{"formula": "bare RuAl(110)", "case": "surface Ru atom (bonded to 6 Al and 4 Ru, and to Br of the adsorbate; 0.1 Å above the adsorbate-free surface's top heavy atom; one of 2 alike) beside intact adsorbed SiBr4, coverage 1.00 per nm²", "xc": "RPBE ΔSCF on r2SCAN+rVV10 geometries", "remark": "its lab check passed, but had no case like this; at best metastable, as a reacted form is lower", "Ru 3d5/2 core-level shift with respect to the substrate line [eV]": 0.01}